Computed values

LaSi$_2$NbO$_8$ (I$\bar{4}$m2, No. 119) by MACE-MPA-0 (machine-learned potential) => average volume per atom 12.3 Å3/atom
ordered Ba$_{0.5}$Ca$_{0.5}$Sb$_2$ (Pm, No. 6), neutral Ca antisite on the Sb site (site 1 of 4), relative to the pure elements, supercell of 24 atoms by revPBE+D3(BJ) (remark: doubtful: it includes the strain energy of another functional's geometry) => defect formation energy -0.09 eV
ordered Rb$_2$Se$_{0.25}$S$_{0.75}$ (Pm$\bar{3}$m, No. 221) by DFT (PBE) => calculated density 2.890 g/cm3, mean NN distance 3.412 Å, a 7.902 Å, mean nearest-neighbour (NN) distance of selenium for a coordination number of 8 3.467 Å, mean nearest-neighbour (NN) distance of sulfur for a coordination number of 8 3.407 Å
FeB-type manganese monoboride(001) surface (Pnma, No. 62), slab thickness = 4.1 Å by r2SCAN meta-GGA => near-Fermi-level density of states (DOS, window half-width ≈ 0.2 eV) 0.583 states/eV per atom, spin polarization near E$_F$ -48.03 %, maximum site-projected spin moment 3.449 μ_B
CdO, (001) film, about 12 Å thick by revPBE (remark: doubtful) => WF 4.71 eV
MoNbAs$_2$ (P$\bar{3}$m1, No. 164), neutral missing As atom (site 2 of 2), periodic cell with 32 atoms by DFT (PBEsol) => average outward relaxation of the first-neighbor shell around the defect 0.032 Å, maximum change in position of a host atom 0.084 Å
ZrHf$_2$Se$_3$Te$_3$ (Cm, No. 8), sheet, 1L nanosheet by optB88-vdW => WF 5.12 eV
GeCu2O4 (Fddd), Sb substituting for Ge, 1 in 4 by PBE+D3 (remark: doubtful: it includes the strain energy of another functional's geometry) => substitution energy 1.75 eV
pyrite palladium diselenide(001) surface, slab thickness = 9.4 Å by DFT (PBEsol) => mean NN distance 2.451 Å, z$_{max}$ − z$_{min}$ of the slab's atomic positions 7.706 Å, closest atom–atom distance 2.387 Å
InAgRb$_2$Cl$_6$ double perovskite by revPBE+D3(BJ) => average volume per atom 28.6 Å3/atom
MoSeTe (P$\bar{3}$m1, No. 164), sheet, 4-layer slab by PBE+D2 => ionisation energy 4.09 eV
β-gallium(III) oxide(001) surface (C2/m, No. 12), slab thickness = 22.6 Å by DFT-LDA => ionisation energy 7.16 eV